First-principles data

According to DFT (r2SCAN), the (100) surface of Ag3AuLa3 (space group Imm2, No. 44) (5.6 Å film) has an E_vac − EF of 3.23 eV.
At the mBEEF level, the (101) surface of Cu2Ag3 (space group P4/mmm, No. 123) (11.1 Å film) shows an E_vac − EF of 4.24 eV.
According to DFT (r2SCAN), the (11-20) surface of Hf2GeN (space group P6_3/mmc, No. 194) (4.8 Å film) has an E_vac − EF of 3.38 eV.
At the hybrid DFT (HSE06) level, the (11-20) surface of GaInTe (space group P3m1, No. 156) (10.4 Å film) shows an E_vac − EF of 3.90 eV.
At the DFT (PBEsol) level, the (100) surface of Al5NiCo2 (space group I4mm, No. 107) (4.0 Å film) shows an E_vac − EF of 4.50 eV.
According to WC, the (010) surface of Ta2HfC2 (space group Immm, No. 71) (8.6 Å film) has an E_vac − EF of 3.42 eV.
At the WC level, the (10-10) surface of Ga2NiBa (space group R-3m, No. 166) (7.2 Å film) shows an E_vac − EF of 2.82 eV.
According to DFT (r2SCAN), the (100) surface of TaYGe (space group P4/nmm, No. 129) (8.0 Å film) has an E_vac − EF of 3.78 eV.
According to DFT (r2SCAN), a (11-20) film of MgScIr2Ga2 (about 9 Å thick, with Ge for the outermost Ga) (remark: doubtful) has an E_vac − EF of 4.39 eV.
At the HISS+SOC level, a (010) surface slab of GaNi2P (about 8 Å thick (on the ordered crystal's own axes)) shows an E_vac − EF of 4.88 eV.
At the HISS level, a (001) surface slab of Al8Rh2Fe (about 11 Å thick (on the ordered crystal's own axes), with In for the outermost Al) (remark: doubtful) shows an E_vac − EF of 4.55 eV.
According to r2SCAN+D3(BJ)+SOC, the (10-10) surface of Bi2Hg (space group P-3m1, No. 164) (11.7 Å film) has an E_vac − EF of 4.04 eV.
At the r2SCAN+SOC level, the (100) surface of SrMg2Ag4 (space group I4/mmm) (7.2 Å film) shows an E_vac − EF of 3.90 eV.
According to hybrid DFT (HSE06), the (010) surface of IrCaSr2 (space group Pnma, No. 62) (14.5 Å film) (remark: doubtful: the k-mesh, or the interpolation on it, may be too coarse) has an E_vac − EF of 2.48 eV.
At the r2SCAN+rVV10 level, the (110) surface of InNiRhMg (space group F-43m, No. 216) (8.8 Å film) shows an E_vac − EF of 4.45 eV.
According to r2SCAN+rVV10, the (010) surface of Cr2MnTeO8 (space group Cmmm, No. 65) (9.6 Å film) (remark: not the ground state) has an E_vac − EF of 6.40 eV.
At the DFT (PBEsol) level, the (110) surface of BiInMg (space group F-43m, No. 216) (9.9 Å film) shows an E_vac − EF of 3.93 eV.
According to DFT (r2SCAN), a (11-20) surface slab of RhTiGe (about 9 Å thick (on the ordered crystal's own axes)) has an E_vac − EF of 4.46 eV.
At the r2SCAN+D3(BJ)-ATM+SOC level, the (110) surface of Nb3W4Mo (space group P4mm) (4.5 Å film) shows an E_vac − EF of 4.50 eV.
At the optB88-vdW level, a (0001) surface slab of In3Ti4 (about 12 Å thick ({0001} on the underlying hexagonal axes), with Ga for the outermost In) shows an E_vac − EF of 3.90 eV.
According to HSE12s, the (101) surface of VTi4Ge3 (space group I4/mcm, No. 140) (6.6 Å film) has an E_vac − EF of 3.81 eV.
At the DFT (LDA) level, the (10-10) surface of Al5V (space group P6_322, No. 182) (12.6 Å film) shows an E_vac − EF of 4.00 eV.
At the HSE12s level, the (10-10) surface of HfTaN2 (space group P-3m1) (7.7 Å film) shows an E_vac − EF of 4.16 eV.
At the DFT (r2SCAN) level, the (100) surface of VMoTa4C6 (space group C2/m, No. 12) (9.3 Å film) shows an E_vac − EF of 4.05 eV.
At the vdW-DF-C09 level, the (010) surface of Au6Ag5Sn (space group C2/m) (13.1 Å film) shows an E_vac − EF of 4.45 eV.
At the PBEsol+SOC level, the (110) surface of Hf2MnRh (space group P4/mmm) (4.5 Å film) shows an E_vac − EF of 3.94 eV.
At the DFT (r2SCAN) level, the (10-10) surface of TaZn3 (space group P63/mmc) (11.9 Å film) shows an E_vac − EF of 4.46 eV.
According to DFT (LDA), the (110) surface of MgRuRhSi (space group F-43m) (6.3 Å film) has an E_vac − EF of 4.61 eV.
According to DFT (r2SCAN), the (10-10) surface of GaIrSc (space group P-62m, No. 189) (12.1 Å film) has an E_vac − EF of 3.51 eV.
According to mBEEF, the (110) surface of LiTl (space group Pm-3m) (7.2 Å film) has an E_vac − EF of 3.92 eV.
At the DFT (r2SCAN) level, the (110) surface of ordered RuGe0.25Si0.75 (space group P4/mmm, No. 123) (10.4 Å film) shows an E_vac − EF of 4.87 eV.
According to DFT (PBEsol), the (110) surface of Pd7SnP2 (space group Fmmm) (4.0 Å film) has an E_vac − EF of 4.76 eV.